Simulation summary

When a free-standing (001) film of 6 cation layers cut from polar orthorhombic (Pca21) ZrO2 (polar axis c, bare, faces named by its polarization as cut) is calculated with r²SCAN+rVV10 (remark: not checked against measurements; the film left that phase as it relaxed, and what it became depends on the search), the mean cation–O bond length for 2-coordinate O on the positively polarized surface is 2.03 angstrom, the avg. Bader charge of O (CN = 2, +P surface) is -1.27 e, the mean cation–O bond length for 3-coordinate O on the positively polarized surface is 2.10 angstrom and the avg. Bader charge of O (CN = 3, +P surface) is -1.33 e.
When an isolated slab with 3 metal-atom layers built from bulk ferroelectric Pca21 HfO2 in the (111) orientation (polar axis along c, 1×2 supercell, 1 O²⁻ transferred from the negative to the positive surface per 90 Å²) is calculated with r²SCAN+rVV10 (remark: not checked against measurements), the average M–O_2c bond length on the negative polar face is 2.00 angstrom, the mean Bader charge on O atoms coordinated to 2 cations on the negatively poled surface is -1.27 e, the average M–O_3c bond length on the negative polar face is 2.15 angstrom, the mean Bader charge on O atoms coordinated to 3 cations on the negatively poled surface is -1.33 e, the average M–O_4c bond length on the negative polar face is 2.17 angstrom and the mean Bader charge on O atoms coordinated to 4 cations on the negatively poled surface is -1.34 e.